DFT results

## RbNiIrCl₆ (space group No. 149)
r²SCAN+U+rVV10 results
μ_0M_s: 0.097 T

## LaScNi₂ (space group No. 166)
r2SCAN meta-GGA results
Re(ε) at 633 nm: -8.5
absorptive part ε_2 of the complex permittivity for 633 nm light: 25

## SrInBi4 (space group Cmcm)
r²SCAN+rVV10 results
N(E_F) with SOC: 0.59 per eV per atom

## Ba₆ZrS₈ (space group No. 225)
r²SCAN+rVV10 results
incompressibility: 45 GPa

## Ce3NiPt2In3 (space group P-62m)
r2SCAN meta-GGA results
on-site magnetic moment m_Ce: 0.86 μ_B

## CuS₂Cl₆ (space group No. 2)
r²SCAN+rVV10 results
energy above the convex hull: 28 meV per atom
E_coh: 2.47 eV atom⁻¹
volumetric mass density: 2.65 g/cc

## Sc₂MgGaN (space group No. 123)
r2SCAN meta-GGA results
d_NN(Mg–N): 2.10 Å
d_NN(Sc–N): 2.19 Å
d_NN(Sc–Ga): 3.04 Å

## SrHfP₂ (space group No. 160)
r2SCAN meta-GGA results
average Bader volume of Sr: 19.3 Å3
average Bader volume of Hf: 13.7 Å3
average Bader volume of P: 29.5 Å3

## CuMgCoO₄ (space group No. 74)
r²SCAN+U shifted to the HSE06 gap results
computed E_onset − E_g: 0.29 eV
lowest photon energy with direct absorption coefficient α_dir ≥ 10 μm⁻¹: 3.03 eV
linear absorption coefficient (direct transitions, 589 nm): 0.00 per μm
ideal solar cell efficiency for a 0.5 μm thick absorber with direct absorption only: 9.7 %

## hexagonal MnNiGa (space group No. 194)
r2SCAN meta-GGA results
CIE L*: 77
a* coordinate in CIELAB color space: -1
color parameter b*: 5
chroma (C*_ab): 5

## K4ZnW3O12 (space group P-1)
r2SCAN meta-GGA results
K/G: 2.21
longitudinal sound velocity: 3.30 km s⁻¹
transverse sound velocity: 1.75 km s⁻¹
Debye-averaged speed of sound: 1.96 km s⁻¹
Debye temperature: 224 K
κ_min: 0.56 W/(m K)

## Ca₃Pd₈Pt (space group No. 166)
r2SCAN meta-GGA results
interband contribution to ε_2 at 3 eV: 9.1
interband contribution to ε_2 at 5 eV: 5.1

## MgGe(SO₄)₃ (space group No. 161)
r²SCAN + SOC results
energy separation of the spin-split valence bands: 0.00 meV
conduction-band spin splitting: 0.00 meV

## BaAuZn₂P (space group No. 107)
r2SCAN meta-GGA results
electric field gradient V_zz at Ba: 6.84 ×10²¹ V/m²
barium electric field gradient (EFG) asymmetry parameter: 0.00
abs(C_Q) for Ba: 39.0 MHz
highest zero-field quadrupole resonance frequency of the Ba nuclei: 19.5 MHz
electric field gradient V_zz at Zn: 2.73 ×10²¹ V/m²
zinc electric field gradient (EFG) asymmetry parameter: 0.33

## C20H10ClFN2O (space group P-1)
r²SCAN+rVV10 results
N 2p orbital occupancy per atom: 3.4
centre of gravity of the occupied N 2p states with respect to the top of the valence band: -4.73 eV
Cl 3p orbital occupancy per atom: 5.1
centre of gravity of the occupied Cl 3p states with respect to the top of the valence band: -3.80 eV
F 2p orbital occupancy per atom: 5.2
centre of gravity of the occupied F 2p states with respect to the top of the valence band: -6.27 eV

## MgAu₂Zn (space group No. 225)
r2SCAN meta-GGA results
average volume per atom: 16 A^3/atom